According to PBEsol ΔSCF on r2SCAN+rVV10 geometries, a surface Hf atom (bonded to 6 O; 1.6 Å below the adsorbate-free surface's top heavy atom) beside the adsorbed product of the step O-H* + (O)2Hf(NMe2)2* → (O)3Hf(NMe2)* + HNMe2 (earlier: Hf(NMe2)4 binds at O-H and loses NMe2 as HNMe2, then the grafted group loses NMe2 as HNMe2 to another O-H) on hydroxylated m-HfO2(001) at a bridging OH coverage of 7.6 nm⁻² (adsorbed at a surface density of 0.95 × 10¹⁴ per cm²) (remark: its lab check passed, but had no case like this; its calibration, in a metal, may not carry over; the product may have lower forms; less sure for a transition metal in a compound) has a BE(Hf 4f7/2) relative to E_vac of the surface prior to adsorption (single-line experimental calibration) of 21.02 eV.